Simulation summary

We ran r2SCAN+rVV10 on Ta6P (Cmcm) (no spin) and found that its volume is 17 Å³ per atom. We ran r2SCAN+rVV10 on NiScAs (Pnma, No. 62) and found that its volume is 15 Å³ per atom. We ran r2SCAN+rVV10 on AuNiTe (C2/m, No. 12) and found that its volume is 18 Å³ per atom. We ran r2SCAN+rVV10 on Al2Te3 (P3m1) and found that its volume is 30 Å³ per atom.